## L12 Ni3Al
r²SCAN results
net magnetization: 0.23 μ_B/atom
lab value: saturation moment per atom = 0.0563 μB (magnetization measurement)

## BiOBr [Pnma]
r2SCAN+rVV10 results
net magnetization: 0.00 μ_B/atom